DFT results

β-Si3N4(0001) terminated with 6.0 NH2 and 6.0 NH groups per nm², reaction N-H* + VOCl3 → N-VOCl2* + HCl (first ligand exchange), 1.50 nm² cell by rev-vdW-DF2//r2SCAN+rVV10 (remark: not checked against measurements) => adsorption energy prior to reaction, negative for binding -0.86 eV, reaction energy with both reactants and products at infinite separation -0.35 eV, reaction energy excluding product desorption (separated reactants to adsorbed products) -0.73 eV, product desorption energy 0.38 eV